DFT results

Compound  Case  Method  Remark  Result
amorphous ternary oxide containing gallium and zinc in a mole ratio of 1 to 2  O atom (bonded to 2 Ga and 1 Zn; to 2 Ga and 2 Zn without the defect; 3.08 Å from the defect) at an O vacancy (charge +2; the missing O was bonded to 1 Ga and 2 Zn; nearest metals Ga at 1.9 Å, Zn at 2.6 Å, Zn at 3.0 Å, Ga at 3.0 Å and Zn at 3.6 Å)  r2SCAN  such values missed their lab check; a learned potential made the glass  nuclear quadrupole coupling constant C_Q of ¹⁷O 5.49 MHz; quadrupole asymmetry parameter η 0.54
amorphous In-Zn oxide (In:Zn = 1:1)  O atom (bonded to 2 In and 2 Zn; 2.61 Å from the defect) at an O vacancy holding two H (charge 0; as two H on metals; the missing O was bonded to 3 In and 1 Zn; nearest metals Zn at 1.9 Å, In at 2.1 Å, In at 2.2 Å, In at 2.8 Å and In at 3.0 Å)  LAK on r2SCAN geometries  such values missed their lab check; a learned potential made the glass  nuclear quadrupole coupling constant C_Q of ¹⁷O 2.11 MHz
amorphous ternary oxide containing gallium and zinc in a mole ratio of 2 to 1  O atom (bonded to 3 Ga; 2.79 Å from the defect) at interstitial H (charge -1; as H on metal; nearest metals Ga at 1.5 Å, Zn at 2.2 Å, Ga at 2.7 Å, Ga at 3.2 Å and Zn at 3.7 Å)  r2SCAN  such values missed their lab check; a learned potential made the glass; usually not the lowest form at this charge  nuclear quadrupole coupling constant C_Q of ¹⁷O 5.49 MHz; quadrupole asymmetry parameter η 0.41
a-In–Ga–Zn–O with cation ratio In:Ga:Zn = 3:2:1  O atom (bonded to 1 In and 2 Ga; 3.48 Å from the defect) at interstitial H (charge +1; as a hydroxyl; nearest metals Zn at 2.4 Å, In at 2.6 Å, Zn at 2.8 Å, Ga at 3.2 Å and Ga at 3.4 Å)  LAK on r2SCAN geometries  such values missed their lab check; a learned potential made the glass  nuclear quadrupole coupling constant C_Q of ¹⁷O 5.83 MHz
amorphous In-Ga-Zn oxide (In:Ga:Zn = 5:1:3)  O atom (bonded to 3 In and 1 Zn; to 2 In and 1 Zn without the defect; 2.82 Å from the defect) at an O vacancy holding two H (charge +2; as one H on metal and a hydroxyl; the missing O was bonded to 2 In and 2 Zn; nearest metals In at 1.9 Å, Zn at 2.1 Å, Zn at 2.2 Å, In at 2.6 Å and Zn at 3.7 Å)  LAK on r2SCAN geometries  such values missed their lab check; a learned potential made the glass; the sign means little, as η is near 1  nuclear quadrupole coupling constant C_Q of ¹⁷O 2.25 MHz
amorphous ternary oxide containing indium and gallium in a mole ratio of 1 to 1  O atom (bonded to 1 In and 2 Ga; 3.04 Å from the defect) at interstitial H (charge -1; as a hydroxyl; nearest metals Ga at 2.4 Å, In at 2.5 Å, In at 2.6 Å, Ga at 3.1 Å and In at 3.2 Å)  r2SCAN  such values missed their lab check; a learned potential made the glass; metals trap two of the electrons, and in HSE06 such forms are almost never as stable as charge +1; includes a lasting rearrangement of the glass  nuclear quadrupole coupling constant C_Q of ¹⁷O 4.61 MHz; quadrupole asymmetry parameter η 0.15
a-In–Ga–Zn–O with cation ratio In:Ga:Zn = 1:4:1  O atom (bonded to 3 Ga at 1.86 to 1.95 Å), defect-free quenched configuration #8  LAK on r2SCAN geometries  such values missed their lab check; a learned potential made the glass  nuclear quadrupole coupling constant C_Q of ¹⁷O 5.75 MHz
amorphous In-Ga-Zn oxide (In:Ga:Zn = 1:1:4)  O atom (bonded to 4 Zn; 2.86 Å from the defect) at an O vacancy with one H 3.8 Å away (charge -1; as H on metal; the missing O was bonded to 1 In, 1 Ga and 2 Zn; the metals nearest to the vacant site are Zn at 1.6 Å, In at 1.6 Å, Zn at 2.1 Å, Zn at 2.4 Å and Ga at 2.9 Å)  LAK on r2SCAN geometries  such values missed their lab check; a learned potential made the glass; it may ionize in a larger cell; metals trap two of the electrons, and in HSE06 such forms are almost never as stable as charge +1  nuclear quadrupole coupling constant C_Q of ¹⁷O -2.41 MHz
a-Ga₂O₃  O atom (bonded to 3 Ga at 1.86 to 1.93 Å) (the higher in coupling of 2 such), defect-free quenched configuration #6  LAK on r2SCAN geometries  such values missed their lab check; a learned potential made the glass  nuclear quadrupole coupling constant C_Q of ¹⁷O 6.19 MHz
amorphous ternary oxide containing indium and gallium in a mole ratio of 3 to 1  O atom (bonded to 3 In and 1 Ga at 1.87 to 2.33 Å), defect-free quenched configuration #5  LAK on r2SCAN geometries  such values missed their lab check; a learned potential made the glass  nuclear quadrupole coupling constant C_Q of ¹⁷O -2.40 MHz
a-In–Ga–Zn–O with cation ratio In:Ga:Zn = 2:1:1  O atom (bonded to 2 In and 2 Zn; 2.09 Å from the defect) at interstitial H (charge -1; as a hydroxyl; nearest metals Ga at 2.2 Å, Zn at 2.3 Å, In at 2.4 Å, In at 3.0 Å and In at 3.0 Å)  HSE06 on r2SCAN geometries  such values missed their lab check; a learned potential made the glass; it may ionize in a larger cell; metals trap two of the electrons, and in HSE06 such forms are almost never as stable as charge +1; the sign means little, as η is near 1  nuclear quadrupole coupling constant C_Q of ¹⁷O 2.55 MHz
amorphous In-Ga oxide (In:Ga = 2:1)  O atom (bonded to 1 In and 2 Ga; 2.67 Å from the defect) at two interstitial H from a split H2 (charge 0; as one H on metal and a hydroxyl; the metals nearest to either H are In at 1.7 Å, Ga at 2.5 Å, In at 2.7 Å, In at 2.8 Å and In at 3.0 Å)  LAK on r2SCAN geometries  such values missed their lab check; a learned potential made the glass  nuclear quadrupole coupling constant C_Q of ¹⁷O 5.16 MHz
a-InGaZnO₄ (cooling rate 3 K/ps)  O atom (bonded to 1 In, 2 Ga and 1 Zn; to 1 In, 1 Ga and 2 Zn without the defect; 3.98 Å from the defect) at an O vacancy (charge +2; the missing O was bonded to 2 In and 1 Ga; nearest metals In at 2.0 Å, Ga at 2.1 Å, Ga at 2.5 Å, In at 2.7 Å and Ga at 3.3 Å)  LAK on r2SCAN geometries  such values missed their lab check; a learned potential made the glass  nuclear quadrupole coupling constant C_Q of ¹⁷O 2.78 MHz
amorphous ternary oxide containing gallium and zinc in a mole ratio of 1 to 1  O atom (bonded to 3 Ga and 1 Zn at 1.89 to 2.15 Å), defect-free quenched configuration #8  r2SCAN with semicore states  such values missed their lab check; a learned potential made the glass  nuclear quadrupole coupling constant C_Q of ¹⁷O -3.05 MHz
a-In–Ga–Zn–O with cation ratio In:Ga:Zn = 2:3:1  O atom (of a hydroxyl; neighbours Ga at 1.85 Å (which has 4 O), Zn at 2.11 Å (5 O); H at 0.980 Å; 0.98 Å from the defect) at interstitial H (charge -1; as a hydroxyl; nearest metals Ga at 2.3 Å, Zn at 2.5 Å, Zn at 2.8 Å, Ga at 2.9 Å and In at 2.9 Å)  r2SCAN  such values missed their lab check; a learned potential made the glass; it may ionize in a larger cell; metals trap two of the electrons, and in HSE06 such forms are almost never as stable as charge +1; the sign means little, as η is near 1  nuclear quadrupole coupling constant C_Q of ¹⁷O -5.99 MHz; quadrupole asymmetry parameter η 0.96
a-In–Ga–Zn–O with cation ratio In:Ga:Zn = 2:1:2  O atom (bonded to 1 In and 3 Zn at 1.94 to 2.14 Å), defect-free quenched configuration #7  r2SCAN with semicore states  such values missed their lab check; a learned potential made the glass  nuclear quadrupole coupling constant C_Q of ¹⁷O -3.18 MHz
amorphous ternary oxide containing indium and zinc in a mole ratio of 2 to 1  O atom (of a hydroxyl; neighbours In at 2.27 Å (which has 6 O), In at 2.31 Å (4 O), In at 2.32 Å (6 O); H at 0.983 Å; 0.98 Å from the defect) at interstitial H (charge -1; as a hydroxyl; nearest metals Zn at 2.4 Å, In at 2.6 Å, In at 2.7 Å, Zn at 2.8 Å and In at 2.9 Å)  HSE06 on r2SCAN geometries  such values missed their lab check; a learned potential made the glass; it may ionize in a larger cell; metals trap two of the electrons, and in HSE06 such forms are almost never as stable as charge +1; includes a lasting rearrangement of the glass  nuclear quadrupole coupling constant C_Q of ¹⁷O -4.99 MHz; quadrupole asymmetry parameter η 0.56
amorphous ternary oxide containing indium and zinc in a mole ratio of 5 to 1  O atom (bonded to 3 In; 3.69 Å from the defect) at an O vacancy holding one H (charge -1; as H on metal; the missing O was bonded to 4 In; nearest metals In at 1.9 Å, In at 2.0 Å, In at 2.3 Å, In at 2.9 Å and Zn at 3.7 Å)  r2SCAN  such values missed their lab check; a learned potential made the glass; it may ionize in a larger cell; metals trap two of the electrons, and in HSE06 such forms are almost never as stable as charge +1  nuclear quadrupole coupling constant C_Q of ¹⁷O 4.60 MHz; quadrupole asymmetry parameter η 0.40
a-In–Ga–Zn–O with cation ratio In:Ga:Zn = 1:3:6  O atom (bonded to 2 In and 2 Zn; 3.49 Å from the defect) at an O vacancy with one H 2.9 Å away (charge -1; as H on metal; the missing O was bonded to 1 Ga and 3 Zn; the metals nearest to the vacant site are Zn at 1.7 Å, Ga at 1.7 Å, Zn at 1.7 Å, Zn at 2.6 Å and Zn at 2.9 Å)  r2SCAN  such values missed their lab check; a learned potential made the glass; metals trap two of the electrons, and in HSE06 such forms are almost never as stable as charge +1  nuclear quadrupole coupling constant C_Q of ¹⁷O -2.00 MHz; quadrupole asymmetry parameter η 0.12
a-In–Ga–Zn–O with cation ratio In:Ga:Zn = 1:3:2  O atom (bonded to 2 Ga and 1 Zn; 1.67 Å from the defect) at interstitial H (charge +1; as a hydroxyl; nearest metals Ga at 2.4 Å, Ga at 2.5 Å, Ga at 2.5 Å, Zn at 2.6 Å and In at 3.1 Å)  r2SCAN  such values missed their lab check; a learned potential made the glass  nuclear quadrupole coupling constant C_Q of ¹⁷O 3.47 MHz; quadrupole asymmetry parameter η 0.40
amorphous ternary oxide containing gallium and zinc in a mole ratio of 5 to 1  O atom (bonded to 3 Ga at 1.80 to 2.01 Å) (the higher in coupling of 2 such), defect-free quenched configuration #6  LAK on r2SCAN geometries  such values missed their lab check; a learned potential made the glass  nuclear quadrupole coupling constant C_Q of ¹⁷O 5.33 MHz
amorphous In-Ga-Zn oxide (In:Ga:Zn = 2:1:3)  O atom (bonded to 1 In and 2 Ga; 3.28 Å from the defect) at interstitial H (charge +1; as a hydroxyl; nearest metals Zn at 2.4 Å, Zn at 2.5 Å, Zn at 2.6 Å, Ga at 2.9 Å and Zn at 3.2 Å)  r2SCAN  such values missed their lab check; a learned potential made the glass; includes a lasting rearrangement of the glass  nuclear quadrupole coupling constant C_Q of ¹⁷O 4.40 MHz; quadrupole asymmetry parameter η 0.33
amorphous ternary oxide containing indium and zinc in a mole ratio of 1 to 3  O atom (bonded to 2 In and 2 Zn; 2.75 Å from the defect) at an O vacancy with one H 3.4 Å away (charge -1; as H on metal; the missing O was bonded to 3 In and 1 Zn; the metals nearest to the vacant site are In at 1.7 Å, Zn at 2.0 Å, Zn at 2.2 Å, Zn at 2.7 Å and Zn at 3.0 Å)  HSE06 on r2SCAN geometries  such values missed their lab check; a learned potential made the glass; it may ionize in a larger cell; metals trap two of the electrons, and in HSE06 such forms are almost never as stable as charge +1; the sign means little, as η is near 1  nuclear quadrupole coupling constant C_Q of ¹⁷O -1.94 MHz
a-In–Ga–Zn–O with cation ratio In:Ga:Zn = 1:1:2  O atom (bonded to 2 Ga and 1 Zn; 2.80 Å from the defect) at an O vacancy holding two H (charge +2; as one H on metal and a hydroxyl; the missing O was bonded to 1 Ga and 2 Zn; nearest metals Ga at 1.9 Å, Zn at 2.0 Å, Zn at 2.5 Å, Ga at 3.3 Å and Zn at 3.4 Å)  HSE06 on r2SCAN geometries  such values missed their lab check; a learned potential made the glass  nuclear quadrupole coupling constant C_Q of ¹⁷O 5.42 MHz
amorphous ternary oxide containing gallium and zinc in a mole ratio of 1 to 5  O atom (bonded to 1 Ga and 3 Zn at 1.89 to 2.46 Å), defect-free quenched configuration #4  r2SCAN with semicore states  such values missed their lab check; a learned potential made the glass  nuclear quadrupole coupling constant C_Q of ¹⁷O 4.00 MHz
amorphous In-Ga-Zn oxide (In:Ga:Zn = 3:1:2)  O atom (bonded to 3 In and 1 Zn; 3.41 Å from the defect) at two interstitial H from a split H2 (charge 0; as one H on metal and a hydroxyl; the metals nearest to either H are Zn at 1.6 Å, Zn at 1.9 Å, Ga at 2.3 Å, Zn at 2.5 Å and In at 2.7 Å)  LAK on r2SCAN geometries  such values missed their lab check; a learned potential made the glass; includes a lasting rearrangement of the glass  nuclear quadrupole coupling constant C_Q of ¹⁷O 2.13 MHz
amorphous ternary oxide containing indium and zinc in a mole ratio of 1 to 2  O atom (bonded to 1 In and 2 Zn; 3.78 Å from the defect) at two interstitial H from a split H2 (charge 0; as one H on metal and a hydroxyl; the metals nearest to either H are Zn at 1.6 Å, Zn at 2.4 Å, Zn at 2.4 Å, Zn at 2.5 Å and In at 2.6 Å)  HSE06 on r2SCAN geometries  such values missed their lab check; a learned potential made the glass  nuclear quadrupole coupling constant C_Q of ¹⁷O 4.77 MHz
amorphous ternary oxide containing indium and gallium in a mole ratio of 1 to 2  O atom (bonded to 3 Ga; 3.08 Å from the defect) at an O vacancy holding one H (charge -1; as H on metal; the missing O was bonded to 3 Ga; nearest metals Ga at 1.9 Å, Ga at 2.1 Å, Ga at 2.4 Å, Ga at 2.7 Å and Ga at 3.4 Å)  LAK on r2SCAN geometries  such values missed their lab check; a learned potential made the glass; it may ionize in a larger cell; metals trap two of the electrons, and in HSE06 such forms are almost never as stable as charge +1  nuclear quadrupole coupling constant C_Q of ¹⁷O 4.71 MHz
amorphous ternary oxide containing indium and zinc in a mole ratio of 1 to 5  O atom (bonded to 1 In and 3 Zn; 3.01 Å from the defect) at an O vacancy (charge 0; the missing O was bonded to 2 In and 2 Zn; nearest metals In at 1.5 Å, Zn at 2.0 Å, In at 2.5 Å, Zn at 2.5 Å and Zn at 3.3 Å)  r2SCAN  such values missed their lab check; a learned potential made the glass; includes a lasting rearrangement of the glass  nuclear quadrupole coupling constant C_Q of ¹⁷O -2.20 MHz; quadrupole asymmetry parameter η 0.60
a-In–Ga–Zn–O with cation ratio In:Ga:Zn = 4:1:1  O atom (bonded to 2 In and 1 Ga at 1.82 to 2.14 Å), defect-free quenched configuration #5  LAK on r2SCAN geometries  such values missed their lab check; a learned potential made the glass; the sign means little, as η is near 1  nuclear quadrupole coupling constant C_Q of ¹⁷O -4.51 MHz
amorphous ternary oxide containing indium and gallium in a mole ratio of 1 to 5  O atom (bonded to 1 In and 2 Ga; 3.09 Å from the defect) at an O vacancy (charge +2; the missing O was bonded to 1 In and 2 Ga; nearest metals Ga at 2.2 Å, Ga at 2.4 Å, Ga at 2.8 Å, Ga at 2.8 Å and In at 2.9 Å)  LAK on r2SCAN geometries  such values missed their lab check; a learned potential made the glass  nuclear quadrupole coupling constant C_Q of ¹⁷O -3.89 MHz
a-In–Ga–Zn–O with cation ratio In:Ga:Zn = 10:1:1  O atom (bonded to 4 In; 3.83 Å from the defect) at an O vacancy holding one H (charge -1; as H on metal; the missing O was bonded to 4 In; nearest metals In at 1.7 Å, In at 1.9 Å, In at 2.6 Å, In at 2.6 Å and In at 4.0 Å)  LAK on r2SCAN geometries  such values missed their lab check; a learned potential made the glass; it may ionize in a larger cell; metals trap two of the electrons, and in HSE06 such forms are almost never as stable as charge +1  nuclear quadrupole coupling constant C_Q of ¹⁷O -3.10 MHz